DFT results

At the SevenNet-l3i5 (machine-learned potential) level, ordered CoPtGe$_{0.5}$Si$_{1.5}$ (Pm, no. 6) shows a heat of formation of -0.5 eV per atom.